vapor-phase conversion of SnH2Cl2 and SiH4 into SnH3Cl and SiH3Cl by exchange of ligands; transition-state theory with Eckart tunneling on PW6B95-D3(BJ)//ωB97X-D3(BJ) (remark: not checked against measurements); log10 of the high-pressure-limit rate constant (cm³ molecule⁻¹ s⁻¹) at 100 °C -31.1; log10 of the high-pressure-limit rate constant (cm³ molecule⁻¹ s⁻¹) at 200 °C -27.2; log10 of the high-pressure-limit rate constant (cm³ molecule⁻¹ s⁻¹) at 300 °C -24.7; log10 of the high-pressure-limit rate constant (cm³ molecule⁻¹ s⁻¹) at 400 °C -22.9
gas-phase abstraction Al(CH3CH(CH3)O)(CH3)2 + H → Al(CH3CH(CH3)O)(CH2)(CH3) + H2; transition-state theory with Eckart tunneling on r2SCAN-D4//ωB97X-D3(BJ); log10 of the high-pressure-limit rate constant (cm³ molecule⁻¹ s⁻¹) at 100 °C -11.6; log10 of the high-pressure-limit rate constant (cm³ molecule⁻¹ s⁻¹) at 200 °C -11.5; log10 of the high-pressure-limit rate constant (cm³ molecule⁻¹ s⁻¹) at 300 °C -11.3; log10 of the high-pressure-limit rate constant (cm³ molecule⁻¹ s⁻¹) at 400 °C -11.2
insertion SiHCl3(g) + GeH2(g) → GeH3SiCl3(g); transition-state theory with Eckart tunneling on PW6B95-D3(BJ)//ωB97X-D3(BJ) (remark: the same calculation in ωB97M-V missed its lab check on rates; a lower saddle may exist; overstated, as the saddle lies below the reactants; may be far slower at low pressure); log10 of the high-pressure-limit rate constant (cm³ molecule⁻¹ s⁻¹) at 100 °C -11.9; log10 of the high-pressure-limit rate constant (cm³ molecule⁻¹ s⁻¹) at 200 °C -12.2; log10 of the high-pressure-limit rate constant (cm³ molecule⁻¹ s⁻¹) at 300 °C -12.5; log10 of the high-pressure-limit rate constant (cm³ molecule⁻¹ s⁻¹) at 400 °C -12.6
gas-phase protolysis Ru(EtCp)(dmpd) + HCOOH → Ru(HCOO)(dmpd) + EtCpH, EtCpH: 1-ethylcyclopentadiene, dmpd: 2,4-dimethylpentadienyl; transition-state theory with Eckart tunneling on PW6B95-D3(BJ)//ωB97X-D3(BJ) (remark: the same calculation in ωB97M-V missed its lab check on rates); log10 of the high-pressure-limit rate constant (cm³ molecule⁻¹ s⁻¹) at 100 °C -36.1; log10 of the high-pressure-limit rate constant (cm³ molecule⁻¹ s⁻¹) at 200 °C -31.6; log10 of the high-pressure-limit rate constant (cm³ molecule⁻¹ s⁻¹) at 300 °C -28.6; log10 of the high-pressure-limit rate constant (cm³ molecule⁻¹ s⁻¹) at 400 °C -26.5